First-principles data

- CuNbO3 (space group C2/m, no. 12), (001) biaxial strain, ε = -2%: MACE-MPA-0+D3(BJ) (machine-learned potential) lowest optical phonon frequency at Γ (imaginary shown as negative) 43.65 cm⁻¹
- SnWO5 (space group Amm2): HSE lowest optical phonon frequency at Γ (imaginary shown as negative) -262.7 cm⁻¹
- Ga7P3As3Sb (space group R3m, no. 160): GGA-PBEsol lowest optical phonon frequency at Γ (imaginary shown as negative) 33.23 cm⁻¹, direction-averaged lattice contribution to the thermal conductivity at 300 K 18.47 W m⁻¹ K⁻¹, lattice contribution to the thermal conductivity normal to the c axis at 300 K 21.67 W m⁻¹ K⁻¹, c-axis component of the lattice thermal conductivity tensor at 300 K 12.06 W m⁻¹ K⁻¹, average κL at 300 K (isotopically pure) 18.89 W m⁻¹ K⁻¹
- HP-Bi2O3 (space group P31c, no. 159), +1.6% biaxial strain parallel to (0001), zero out-of-plane strain: GGA-PBEsol lowest optical phonon frequency at Γ (imaginary shown as negative) 37.01 cm⁻¹, average high-frequency dielectric constant 7.426, orientationally averaged refractive index in the long-wavelength limit 2.725, birefringence (ne − no) 0.035 [experiment: unstrained Bi2O3 (P21/c): refractive index = 2.45 (at 589 nm)]
- Au4AgSn3 (space group Pmm2, no. 25), uniaxial [001] strain of +2%, laterally clamped: r²SCAN lowest optical phonon frequency at Γ (imaginary shown as negative) 28.09 cm⁻¹
- SnTiGe2Te2 (space group P4mm, no. 99), under uniaxial strain of +2.4% in the [001] direction: r²SCAN lowest optical phonon frequency at Γ (imaginary shown as negative) 12.67 cm⁻¹
- LaNiAl3 (space group I-4m2): HSE lowest optical phonon frequency at Γ (imaginary shown as negative) 47.11 cm⁻¹
- BaCaLa2Ir (space group P4/mmm, no. 123): optB88-vdW lowest optical phonon frequency at Γ (imaginary shown as negative) 42.56 cm⁻¹
- Pt4AlGa3Ge4 (space group P-43m, no. 215), under uniaxial strain of -1% in the [001] direction: r²SCAN lowest optical phonon frequency at Γ (imaginary shown as negative) 82.05 cm⁻¹
- 8H-ZnS (space group P6_3mc, no. 186), (10-10) biaxial strain, ε = -3.6%: HISS lowest optical phonon frequency at Γ (imaginary shown as negative) 32.77 cm⁻¹
- Zr3Te2Se (space group R32, no. 155): PET-OMat-S (machine-learned potential) lowest optical phonon frequency at Γ (imaginary shown as negative) 110.6 cm⁻¹
- TiZrPtS6 (space group P3m1, no. 156): r2SCAN+D3(BJ) lowest optical phonon frequency at Γ (imaginary shown as negative) 27.53 cm⁻¹